Calculated properties

| formula | system | theory | remark | result |
|---|---|---|---|---|
| OH-terminated amorphous Al2O3 (7.2 OH nm⁻²) | tricarbonyl(cycloheptatriene)molybdenum adsorbed on a full inhibitor layer of acetic acid (bound by AcOH + OH* → C2H3O2* + H2O; 5.4 per nm²), in-plane cell area 1.11 nm² | transition-state theory on r2SCAN+rVV10 | not checked against measurements; one patch of a glass that a learned potential made; the reference layer relaxed to a lower form; the slab has a lower form; with estimated vibrations | Arrhenius activation energy for molecular desorption (250 °C) 0.62 eV; log10 of the frequency factor for molecular desorption in s⁻¹ at 250 °C 17.9; log10 k_des (k_des in s⁻¹) for desorption of the intact molecule at 150 °C 10.5; log10 k_des (k_des in s⁻¹) for desorption of the intact molecule at 250 °C 11.9; log10 k_des (k_des in s⁻¹) for desorption of the intact molecule at 350 °C 12.9 |
| bare Ru(0001) surface | MoO2Cl2 adsorbed on a full inhibitor layer of acetic acid (bound by AcOH → C2H3O2* + ½ H2; 7.6 per nm²), less one molecule per cell,, in-plane cell area 1.57 nm² | transition-state theory on rev-vdW-DF2//r2SCAN+rVV10 | not checked against measurements; the adsorbed precursor is ionized, so this holds only at about one per cell; with estimated vibrations | Arrhenius activation energy for molecular desorption (400 °C) 0.48 eV; log10 k_des (k_des in s⁻¹) for desorption of the intact molecule at 250 °C 11.8; log10 k_des (k_des in s⁻¹) for desorption of the intact molecule at 400 °C 12.8 |
| amorphous Si3N4, surface groups: 4.3 NH2/nm² + 4.3 NH/nm² | RuO4 adsorbed on a full inhibitor layer of acetic acid (bound by AcOH + NH2* → C2H3O2* + NH3; 4.3 per nm²), in-plane cell area 1.16 nm² | transition-state theory on HSE06-D3(BJ)//r2SCAN+rVV10 | not checked against measurements; one patch of a glass that a learned potential made; the slab has a lower form; with estimated vibrations | Arrhenius activation energy for molecular desorption (250 °C) 0.54 eV; log10 k_des (k_des in s⁻¹) for desorption of the intact molecule at 150 °C 8.9; log10 k_des (k_des in s⁻¹) for desorption of the intact molecule at 250 °C 10.2; log10 k_des (k_des in s⁻¹) for desorption of the intact molecule at 350 °C 11.0 |
| chlorinated monoclinic HfO2(-111) slab with a terminal Cl density of 2.3 nm⁻² and a bridging Cl density of 6.9 nm⁻² | MoOCl4 adsorbed, in-plane cell area 1.31 nm² | transition-state theory on optB88-vdW//r2SCAN+rVV10 | not checked against measurements; includes the strain of a crowded layer | Arrhenius activation energy for molecular desorption (250 °C) 0.59 eV; log10 k_des (k_des in s⁻¹) for desorption of the intact molecule at 150 °C 9.7; log10 k_des (k_des in s⁻¹) for desorption of the intact molecule at 250 °C 11.1; log10 k_des (k_des in s⁻¹) for desorption of the intact molecule at 350 °C 12.0; log10 k_des (k_des in s⁻¹) for desorption of the intact molecule at 450 °C 12.6 |